Simulation summary

- K$_3$InBi$_2$ (Ibam): r2SCAN+rVV10 electric field gradient V$_{zz}$ at In 1.89 ×10²¹ V/m², (V$_{xx}$ − V$_{yy}$)/V$_{zz}$ at the In site 0.19, abs(C$_Q$) for In 35.3 MHz, highest In NQR frequency 5.87 MHz, electric field gradient V$_{zz}$ at Bi -58.8 ×10²¹ V/m², (V$_{xx}$ − V$_{yy}$)/V$_{zz}$ at the Bi site 0.09
- Cs2B12Br12 (R-3): r2SCAN+rVV10 ⟨q$_{Bader}$⟩(Cs) 0.87 e, ⟨q$_{Bader}$⟩(B) 0.46 e, ⟨q$_{Bader}$⟩(Br) -0.60 e
- YbZrAs$_2$ (R$\bar{3}$m): DFT (r2SCAN) calculated band-gap energy 0.00 eV
- TiTaMo (C2/m): DFT (r2SCAN) (ρλ)_max (worst transport axis) 14.1 ×10⁻¹⁶ Ω m²
- Ti$_2$InSn (P4/mmm): DFT (r2SCAN) mean atomic volume 19.3 Å^3/atom
- NaPt$_3$B (P6/mmm): DFT (r2SCAN) mean atoms-in-molecules (AIM) basin volume for Na 8.1 Å³, mean atoms-in-molecules (AIM) basin volume for Pt 20.0 Å³, mean atoms-in-molecules (AIM) basin volume for B 5.8 Å³
- Pd4CuSb (C2/m): DFT (r2SCAN) imaginary part of the interband dielectric function at 0.5 eV 85, imaginary part of the interband dielectric function at 0.75 eV 46, imaginary part of the interband dielectric function at 1 eV 34, imaginary part of the interband dielectric function at 1.25 eV 27, imaginary part of the interband dielectric function at 1.5 eV 20, imaginary part of the interband dielectric function at 2 eV 15
- Sr$_2$Ag$_4$Sn$_3$Ge (P$\bar{4}$m2): DFT (r2SCAN) width of the hyperbolic region 0.00 eV, ⟨ε$_2$^inter⟩ (800–2500 nm) 30
- Cs$_2$MnAuCl$_6$ (I4/mmm): r2SCAN+U+rVV10 ab-plane effective electron mass 0.37 m₀, effective mass of electrons along the crystallographic c axis 36 m₀
- VRuIrZn (F$\bar{4}$3m): DFT (r2SCAN) free-carrier plasma energy without interband screening 2.08 eV, lowest plasmon frequency 15.75 eV, solar energy absorption of an opaque layer 37 %, daylight transmission at 10 nm thickness 7 %, ⟨ε$_2$^inter⟩ (800–2500 nm) 20
- NaBa$_2$Al$_2$H$_{11}$ (I4/mmm): hybrid DFT (HSE06) calculated direct band gap 3.51 eV, bandgap calculated with spin–orbit coupling (SOC) 3.51 eV
- KSr$_2$Cd$_2$Sb$_3$ (Pnma): r2SCAN+rVV10 ratio of bulk modulus to shear modulus 1.47, longitudinal sound velocity 3.57 km s⁻¹, v$_t$ 2.13 km s⁻¹, average speed of sound 2.36 km s⁻¹, Debye temperature T$_D$ 223 K, minimum lattice thermal conductivity 0.44 W/m-K
- C$_8$H$_4$CuN$_4$NiS$_4$ (P4$_2$/mmc): r2SCAN+rVV10 abs(C$_Q$) for Ni 65.4 MHz, highest Ni NQR frequency 32.9 MHz, electric field gradient V$_{zz}$ at N -4.82 ×10²¹ V/m², (V$_{xx}$ − V$_{yy}$)/V$_{zz}$ at the N site 0.26, abs(C$_Q$) for N 2.38 MHz, highest N NQR frequency 1.94 MHz
- AgMoCl$_6$ (R$\bar{3}$): r2SCAN+U+rVV10 mean atomic volume 22.8 Å^3/atom
- Ba3SrMg2Te2O12 (R3m): DFT (r2SCAN) electric field gradient V$_{zz}$ at Sr -1.06 ×10²¹ V/m², (V$_{xx}$ − V$_{yy}$)/V$_{zz}$ at the Sr site 0.00, abs(C$_Q$) for Sr 7.85 MHz, highest Sr NQR frequency 1.31 MHz
- ZnAl$_2$Se$_3$S (P1): r2SCAN+SOC valence-band spin splitting Δ$_v$ 0.00 meV, spin-splitting coefficient α$_{VB}$ 0.19 eV Å, CB spin splitting 0.00 meV, CB spin-splitting coefficient α 0.07 eV Å
- K$_2$Bi$_2$SeS$_3$ (P1): r2SCAN+rVV10 shifted to the HSE06 gap calculated onset–gap separation (E$_{onset}$ − E$_{gap}$) 0.19 eV, optical absorption edge at 10 μm⁻¹ (direct transitions only) 2.45 eV, direct absorption coefficient at 589 nm 1.5 per μm, ideal PCE at 0.5 μm absorber thickness (direct transitions only) 18.4 %
- Na$_2$HgO$_2$ (I4/mmm): DFT (r2SCAN) C$_{11}$ 83.4 GPa, C$_{12}$ 19.2 GPa, C$_{13}$ 23.8 GPa, C$_{33}$ 190 GPa, C$_{44}$ 12.8 GPa, C$_{66}$ 24.1 GPa
- Ba$_2$PtAg (Amm2): DFT (r2SCAN) (remark: metallic, and in good metals electrons carry most of the heat) ratio of bulk modulus to shear modulus 2.17, longitudinal sound velocity 2.71 km s⁻¹, v$_t$ 1.45 km s⁻¹, average speed of sound 1.62 km s⁻¹, Debye temperature T$_D$ 151 K, minimum lattice thermal conductivity 0.31 W/m-K
- ordered ZnGa$_{0.8}$Al$_{0.2}$ (Pmmn): DFT (r2SCAN) density of states at the Fermi level 0.27 per eV per atom
- AuSc$_6$Se$_3$S$_2$ (C2/m): DFT (r2SCAN) shear modulus G 49.7 GPa, E 125 GPa, Poisson ratio 0.26, volumetric mass density 5.38 g/cc, bulk modulus (K) 86.0 GPa, universal anisotropy index (5G_V/G$_R$ + K$_V$/K$_R$ − 6) 0.82
- Co$_3$PtAl$_4$ (P4/mmm): DFT (r2SCAN) L* 72, CIE 1976 a* coordinate -1, CIE b* 5, C*$_{ab}$ 5
- NiRh$_2$Pt (I$\bar{4}$m2): DFT (r2SCAN) mean atomic volume 13.5 Å^3/atom
- potassium hexacyanoplatinate(IV) (P$\bar{3}$1m): DFT (r2SCAN) energy separation ΔE to the next valence band 0.01 eV